First-principles data

[r2SCAN+rVV10] Hg3MoO6 (No. 2): formation energy per atom = -1.1 eV per atom
[revTPSS] CaCuGa4 (No. 63): formation energy per atom = -0.4 eV per atom
[r2SCAN] alpha-WB (I41/amd): formation energy per atom = -0.4 eV per atom [experiment: formation enthalpy = -63 kJ/mol (α, tetragonal Bg α-MoB-type, 298 K)]
[r2SCAN] BiCu3Mg2O6 (R-3c): formation energy per atom = -1.5 eV per atom
[HSE06] silver pyrotungstate (No. 2): formation energy per atom = -1.6 eV per atom
[r2SCAN] LiAu3 (No. 221): formation energy per atom = -0.4 eV per atom
[r2SCAN] Sr7Pb3N2 (No. 65): formation energy per atom = -0.8 eV per atom
[r2SCAN+rVV10] Mg3ZnTe4 (I-42m): formation energy per atom = -0.9 eV per atom
[r2SCAN+rVV10] LaAu2Bi (No. 194): formation energy per atom = -0.8 eV per atom
[HSE06] SrMg3SiN4 (No. 88): formation energy per atom = -1.0 eV per atom
[r2SCAN] Mg5ZnN4 (Pmmn): formation energy per atom = -0.7 eV per atom
[B3LYP] SiSeS (P21/c): formation energy per atom = -0.6 eV per atom